Simulation summary

With r²SCAN, we obtain for C on O's site next to La on Hf's site in monoclinic HfO2 (space group P21/c) (on the O site with 3 Hf neighbours at a mean 2.08 Å, net spin 0 μB at charge +3 and 1 μB at charge +2) (remark: it has rearranged away from the named sites; such values missed their lab check) a relaxation energy (charge +3, from the geometry of charge +2) of 1.42 eV, a Huang Rhys factor (charge +3, from the geometry of charge +2) of 34, an effective phonon energy (charge +3, along the +3/+2 configuration coordinate) of 37 meV, a relaxation energy (charge +2, from the geometry of charge +3) of 1.24 eV, a Huang Rhys factor (charge +2, from the geometry of charge +3) of 30 and an effective phonon energy (charge +2, along the +3/+2 configuration coordinate) of 37 meV.